DFT results

Li2ZnSe2 in P2/m was studied in r2SCAN+rVV10, where its lowest optical phonon frequency equals 52 cm-1, its highest zone-centre phonon wavenumber with the longitudinal-optical (LO) correction equals 413 cm-1 and its total bandwidth of hyperbolic dispersion equals 208 cm-1.

Within r2SCAN+rVV10, CsPbPS4 in Pnma is found to have a lowest optical phonon frequency of -38 cm-1 and a highest zone-centre phonon wavenumber with the longitudinal-optical (LO) correction of 586 cm-1.

SrAu2(SO4)4 in C2/c was studied in r2SCAN+rVV10, where its lowest optical phonon frequency equals 26 cm-1, its highest zone-centre phonon wavenumber with the longitudinal-optical (LO) correction equals 1375 cm-1, its total bandwidth of hyperbolic dispersion equals 325 cm-1 and its lowest polar transverse optical phonon frequency ω_TO equals 127 cm-1.

Within r2SCAN+rVV10, NaAlSeS in Pna21 is found to have a lowest optical phonon frequency of 55 cm-1, a highest zone-centre phonon wavenumber with the longitudinal-optical (LO) correction of 502 cm-1 and a vibrational frequency of sodium moving in phase with its own copies of 165 cm-1.

TlInS2-II in R-3m was studied in r2SCAN+rVV10, where its lowest optical phonon frequency equals 46 cm-1, its highest zone-centre phonon wavenumber with the longitudinal-optical (LO) correction equals 289 cm-1 and its vibrational frequency of thallium moving in phase with its own copies equals 47 cm-1.

Y2AsO4(N3) in P-1 was studied in r2SCAN+rVV10, where its lowest optical phonon frequency equals 74 cm-1, its highest zone-centre phonon wavenumber with the longitudinal-optical (LO) correction equals 2265 cm-1, its total bandwidth of hyperbolic dispersion equals 565 cm-1 and its lowest polar transverse optical phonon frequency ω_TO equals 95 cm-1.

K2Ti2O5 (potassium dititanate) in C2/m was studied in r2SCAN+rVV10, where its lowest optical phonon frequency equals -8 cm-1 and its highest zone-centre phonon wavenumber with the longitudinal-optical (LO) correction equals 941 cm-1.

Within r2SCAN+rVV10, Ca(ClO2)2 (calcium chlorite) in Ccce is found to have a lowest optical phonon frequency of 125 cm-1, a highest zone-centre phonon wavenumber with the longitudinal-optical (LO) correction of 891 cm-1, a total bandwidth of hyperbolic dispersion of 184 cm-1 and a lowest polar transverse optical phonon frequency ω_TO of 182 cm-1.